First-principles data

Calculations on monoclinic Fe$_5$Na$_3$O$_9$ (No. 15) with HSE06 yield a calculated band gap of 3.66 eV.
Calculations on β-B$_4$Dy$_2$O$_9$ with r2SCAN yield a volume of 9.1 Å³ per atom.
With r2SCAN+U, we obtain for triclinic FeLi$_4$O$_{12}$SbW$_2$ (No. 1) an energy of formation of -2.12 eV per atom.
Calculations on SrLaMgRuO6 (Pc) with r2SCAN yield an energy of formation of -2.69 eV per atom.
With r2SCAN+rVV10, we obtain for monoclinic Ag$_2$HgSSiTe$_3$(001) surface (No. 8) a surface energy of 0.34 J/m².
Calculations on the (001) surface of AgTa2Te4 (Pm) (slab: large) with the study of adsorption in HSE06 (starting from r2SCAN+rVV10's structures) yield an adsorption energy of CO by HSE06 of -0.46 eV.
Calculations on AgMnBr4 (P21/c) with r2SCAN+rVV10 yield a barrier to sliding of 2.05 meV/Å² and a barrier to sliding, at the harder gap if there are two of 2.05 meV/Å².
With r2SCAN, we obtain for monoclinic Ir$_3$NiSi$_2$ (No. 11) a density of 14.93 g/cm³, an energy above competing phases of 71 meV/atom, a cohesive energy of 6.38 eV/atom and a states at Fermi level of 0.52 per eV per atom.